Calculated properties

MnFeAl4 (P4/mmm) | r²SCAN, for its lowest face | surface energy: 1.47 J/m² | workfunction ϕ: 4.35 eV